Calculated properties

bixbyite In2O3 (space group Ia-3), C on O's site next to Sn on In's site, charge 0, spin 1/2, on the In site with 6 O at a mean 2.18 Å, about C1 symmetry, nucleus: O with 4 In at 2.12 to 2.32 Å, 2.98 Å from the atom with the most spin | r2SCAN on HSE06 geometries | nuclear quadrupole coupling constant of ¹⁷O: 3.08 MHz | Voronoi atomic spin population ρ: 0.047 electrons
ordered Hf0.5Zr0.5O2 (space group Pc), W replacing Hf adjacent to Al replacing Zr, polar orthorhombic phase, Hf and Zr in alternate (001) planes, charge +2, spin 1/2, about C1 symmetry, nucleus: O with 1 Al at 1.99 Å, 1 Zr at 2.06 Å and 1 Hf at 2.16 Å, 2.35 Å from the atom with the most spin | r2SCAN on HSE06 geometries | nuclear quadrupole coupling constant of ¹⁷O: -2.69 MHz | Voronoi atomic spin population ρ: 0.216 electrons
monoclinic HfO2 (space group P2_1/c), Lu replacing Hf, charge +1, spin 1, about C1 symmetry, nucleus: O with 3 Hf at 2.04 to 2.17 Å, 2.72 Å from the atom with the most spin | r2SCAN on HSE06 geometries (remark: a lower, rearranged state exists) | nuclear quadrupole coupling constant of ¹⁷O: -1.50 MHz | Voronoi atomic spin population ρ: 0.096 electrons
hexagonal La2O3 (space group P-3m1), Cr replacing La, charge -1, spin 2, about C1 symmetry, nucleus: O with 3 La at 2.27 to 2.34 Å, 3.29 Å from the atom with the most spin | r2SCAN on HSE06 geometries | nuclear quadrupole coupling constant of ¹⁷O: 1.10 MHz | Voronoi atomic spin population ρ: 0.015 electrons
rutile SnO2, Ag replacing Sn, charge 0, spin 1/2, about C2h symmetry, nucleus: O with 1 Ag at 2.02 Å and 2 Sn at 2.08 Å, 2.02 Å from the atom with the most spin, mean of 2 alike | r2SCAN on HSE06 geometries | nuclear quadrupole coupling constant of ¹⁷O: 8.97 MHz | Voronoi atomic spin population ρ: 0.030 electrons
rutile (TiO2), vacancy on the O sublattice adjacent to Mg replacing Ti, charge +1, spin 1/2, about C1 symmetry, nucleus: O with 3 Ti at 1.92 to 2.10 Å, 2.59 Å from the atom with the most spin | DD-PBE0 on HSE06 geometries (remark: this charge is never the stable one; the sign means little, as η is near 1) | nuclear quadrupole coupling constant of ¹⁷O: -1.71 MHz
α-Al2O3 (space group R-3c), Ru replacing Al, charge +1, spin 1, about C1 symmetry, nucleus: O with 3 Al at 1.87 to 2.01 Å and 1 Ru at 1.93 Å, 1.93 Å from the atom with the most spin | r2SCAN on HSE06 geometries | nuclear quadrupole coupling constant of ¹⁷O: -3.30 MHz | Voronoi atomic spin population ρ: 0.109 electrons
beta-Ga2O3 (space group C2/m), In on Ga's site next to S on O's site, charge +1, spin 1/2, on the O site with 3 Ga at a mean 1.91 Å and the Ga site with 6 O at a mean 2.00 Å, about C1 symmetry, nucleus: O with 3 Ga at 1.89 to 2.09 Å, 2.39 Å from the atom with the most spin | DD-PBE0 on HSE06 geometries (remark: this charge is never the stable one; the sign means little, as η is near 1) | nuclear quadrupole coupling constant of ¹⁷O: 4.47 MHz